Formula	Space group	Theory	Result
CsSrSb	P4/nmm	PBE	formation energy per atom -0.8 eV per atom
hexagonal Hg<sub>3</sub>AsSe<sub>4</sub>Br	P6<sub>3</sub>mc, #186	r2SCAN+D4	ρ<sub>calc</sub> 7.11 g/cm3; formation energy with respect to competing phases -6 meV/atom
orthorhombic Ba<sub>2</sub>CuPdO<sub>4</sub>	Amm2, #38	r2SCAN+rVV10	maximum magnetic moment on an individual atom 0.49 μ_B; magnetization 0.00 T; energy gain of the FM state over the most stable alternative spin configuration -84 meV per magnetic atom
monoclinic Ba<sub>3</sub>Ni<sub>2</sub>NbO<sub>9</sub>	Cm, #8	r2SCAN+U	formation energy per atom -2.4 eV per atom
cubic Rb<sub>2</sub>NiH<sub>6</sub>	Fm-3m, #225	r2SCAN+rVV10	net magnetization 0.0 μB per atom
hexagonal LuMn<sub>3</sub>CoB	P6/mmm, #191	r2SCAN	maximum magnetic moment on an individual atom 2.87 μ_B; magnetization 1.41 T; spin polarization ratio at the Fermi energy (absolute value) 53 %; energy gain of the FM state over the most stable alternative spin configuration 56 meV per magnetic atom
tetragonal CuZn<sub>2</sub>GaTe<sub>4</sub>	I-42m, #121	HSE06	volume 28 Å³/atom
SrCrF4	Cmc21	r2SCAN+rVV10	formation energy per atom -3.4 eV per atom
Mn2Rh4PtAlB2	P2/m	r2SCAN	ρ<sub>calc</sub> 10.07 g/cm3; formation energy with respect to competing phases 30 meV/atom; cohesive energy per atom 5.65 eV per atom; DOS at the Fermi level 0.20 per eV per atom
CrCoP	Pnma	r2SCAN	bulk modulus 176 GPa
tetragonal CaFe<sub>4</sub>S<sub>2</sub>	P4<sub>2</sub>/mnm, #136	r2SCAN	maximum magnetic moment on an individual atom 2.77 μ_B; magnetization 1.25 T; spin polarization ratio at the Fermi energy (absolute value) 72 %; energy gain of the FM state over the most stable alternative spin configuration 44 meV per magnetic atom
enargite-type Cu<sub>3</sub>PS<sub>4</sub>	-	r2SCAN+D3	net magnetization 0.0 μB per atom
orthorhombic Y<sub>2</sub>HfO<sub>5</sub>	Cmcm, #63	HSE06	computed E<sub>g</sub>^dir 5.96 eV; ρ<sub>calc</sub> 5.87 g/cm3
rhombohedral Si<sub>7</sub>P<sub>3</sub>H<sub>13</sub>	R3m, #160	r2SCAN	volume 18 Å³/atom
orthorhombic Ba<sub>2</sub>Pb<sub>2</sub>Pa<sub>2</sub>O<sub>11</sub>	Amm2, #38	r2SCAN	formation energy per atom -2.6 eV per atom
monoclinic MnVF<sub>5</sub>	C2/c, #15	r2SCAN+U	maximum magnetic moment on an individual atom 4.19 μ_B; magnetization 0.00 T; energy gain of the FM state over the most stable alternative spin configuration -1 meV per magnetic atom